First-principles data

Crystal & System & Functional & Remark & Energy required for removal at the least strongly held site found, any ligands being taken from the surface [eV] \\
\hline
HF-modified GaN(0001) (7.6 HF adsorbed per nm², top Ga initially 75% NH₂-capped and 25% NH₃-capped) & removal of one surface atom as GaF3(g), 1.05 nm² cell & rev-vdW-DF2//r²SCAN+rVV10 & not checked against measurements; an upper bound; the polar slab has an unscreened field & 7.12 \\
4H polytype SiC(112̄0), adsorbed F coverage 14.9 nm⁻² on the initially clean surface & removal of one surface atom as SiF3(g), 1.07 nm² cell & r²SCAN+rVV10 & not checked against measurements; a rebuilt layer, which a real surface needn't reach; an upper bound & 3.48 \\
initially clean anatase TiO₂(001) after adsorption of 1.6 HF/nm² & removal of one surface atom as H2O(g), 1.28 nm² cell & rev-vdW-DF2//r²SCAN+rVV10 & not checked against measurements; a rebuilt layer, which a real surface needn't reach; an upper bound; the starting surface has a lower form & 2.62 \\
(0001)-oriented α-quartz SiO₂ with 2 Cl in place of each of 4.9 O atoms per nm² of its originally bare, siloxane-bridged surface & removal of one surface atom as SiCl4(g), 1.44 nm² cell & r²SCAN+rVV10 & not checked against measurements; a rebuilt layer, which a real surface needn't reach; an upper bound & 1.39 \\
hydroxylated (111) face of MgO carrying 13.1 bridge-bonded OH groups per square nanometer, onto which 4.4 HCl per square nanometer have been adsorbed & removal of one surface atom as H2O(g), 0.92 nm² cell & RPBE//r²SCAN+rVV10 & not checked against measurements; a rebuilt layer, which a real surface needn't reach; an upper bound & 0.47 \\
I/Si(100), coverage 5.1 I nm⁻², adsorbed on the clean p(2×2) buckled-dimer reconstruction & removal of one surface atom as SiI(g), 1.18 nm² cell & r²SCAN+rVV10 & not checked against measurements; an upper bound & 5.68 \\
bare Au(100) following hydrogen adsorption, 8.9 × 10¹⁴ cm⁻² H added & removal of one surface atom as Au(g), 1.34 nm² cell & r²SCAN+rVV10 & not checked against measurements; an upper bound & 4.33 \\
I-adsorbed TiN(100) (θ = 5.6 I/nm², initially adsorbate-free surface) & removal of one surface atom as TiI(g), 0.71 nm² cell & RPBE//r²SCAN+rVV10 & not checked against measurements; an upper bound & 6.40 \\
initially bare Rh(111), after adsorbing 12.1 O per nm² & removal of one surface atom as RhO2(g), 0.75 nm² cell & RPBE//r²SCAN+rVV10 & not checked against measurements; a rebuilt layer, which a real surface needn't reach; an upper bound; r2SCAN+rVV10's magnetism here may be an artefact & 3.59 \\
initially bare Nb(110), after adsorbing 13.0 F per nm² & removal of one surface atom as Nb(g), 0.92 nm² cell & RPBE//r²SCAN+rVV10 & not checked against measurements; an upper bound & 7.95 \\
AlN(0001) with F at three quarters of a monolayer relative to top Al, after HF adsorption of 4.0 per nm² & removal of one surface atom as AlF3(g), 1.00 nm² cell & RPBE//r²SCAN+rVV10 & not checked against measurements; a rebuilt layer, which a real surface needn't reach; an upper bound; the polar slab has an unscreened field & 2.18 \\
bare Ir(100) following bromine adsorption, 13.6 × 10¹⁴ cm⁻² Br added & removal of one surface atom as IrBr3(g), 1.18 nm² cell & rev-vdW-DF2//r²SCAN+rVV10 & not checked against measurements; a rebuilt layer, which a real surface needn't reach; an upper bound & 3.09 \\
diamond(100)-(2×1), with one H on each dimer atom, after adsorbing 7.9 O per nm² & removal of one surface atom as C(g), 1.01 nm² cell & HSE06//r²SCAN+rVV10 & not checked against measurements; an upper bound & 10.53 \\
I-adsorbed ZrN(100) (θ = 2.4 I/nm², initially adsorbate-free surface) & removal of one surface atom as Zr(g), 0.84 nm² cell & RPBE//r²SCAN+rVV10 & not checked against measurements; an upper bound & 8.37 \\
Ge(100)-(2×1):H (one H on each dimer atom) after adsorbing 1.6 HCl per nm² & removal of one surface atom as GeH2(g), 1.28 nm² cell & rev-vdW-DF2//r²SCAN+rVV10 & not checked against measurements; a rebuilt layer, which a real surface needn't reach; an upper bound & 3.28 \\
rearranged fluorinated (1̄11)-oriented monoclinic HfO₂ surface with F, after adsorption of 1.5 × 10¹⁴ HF molecules/cm² & removal of one surface atom as H2O(g), 1.31 nm² cell & r²SCAN+rVV10 & not checked against measurements; a rebuilt layer, which a real surface needn't reach; an upper bound & 1.66 \\